Computed values

formula, symmetry, functional, volume [Å³ per atom]
Hf3ZrTa2W2Si4, Pm, DFT-r2SCAN, 17.0